According to DFT (r2SCAN), Cu2GaBSe4 (space group I-4) (at T = 300 K) has a median mean free path of heat carriers of 120 nm, a median group speed of heat-conducting phonon modes of 2.5 km s⁻¹ and a median lifetime of the phonons responsible for heat conduction of 43 ps.

According to DFT (r2SCAN), mu-Mo6Co7 (at T = 300 K) has a median mean free path of heat carriers of 28 nm, a median group speed of heat-conducting phonon modes of 2.5 km s⁻¹ and a median lifetime of the phonons responsible for heat conduction of 11 ps.

At the r2SCAN+U level, calcite-type chromium borate (at T = 600 K) shows a median mean free path of heat carriers of 31 nm, a median group speed of heat-conducting phonon modes of 4.9 km s⁻¹ and a median lifetime of the phonons responsible for heat conduction of 6.4 ps.

At the DFT (r2SCAN) level, marcasite-type RuAs2 (space group Pnnm) (at 600 K) shows a median mean free path of heat carriers of 22 nm, a median group speed of heat-conducting phonon modes of 2.6 km s⁻¹ and a median lifetime of the phonons responsible for heat conduction of 9.3 ps.

According to DFT (r2SCAN), LaYO2Te (space group I4mm) (at 300 K) has a median mean free path of heat carriers of 10 nm, a median group speed of heat-conducting phonon modes of 2.5 km s⁻¹ and a median lifetime of the phonons responsible for heat conduction of 5.2 ps.

At the r2SCAN+U level, SrMnO3 (space group C2221) (at 300 K) shows a median mean free path of heat carriers of 4.0 nm, a median group speed of heat-conducting phonon modes of 2.6 km s⁻¹ and a median lifetime of the phonons responsible for heat conduction of 1.8 ps.

At the DFT (r2SCAN) level, magnesium germanium phosphide (space group P-4m2) (at T = 600 K) shows a median mean free path of heat carriers of 44 nm, a median group speed of heat-conducting phonon modes of 3.2 km s⁻¹ and a median lifetime of the phonons responsible for heat conduction of 13 ps.

According to DFT (r2SCAN), MgScGaO4 (space group Imma) (at T = 300 K) has a median mean free path of heat carriers of 180 nm, a median group speed of heat-conducting phonon modes of 4.5 km s⁻¹ and a median lifetime of the phonons responsible for heat conduction of 32 ps.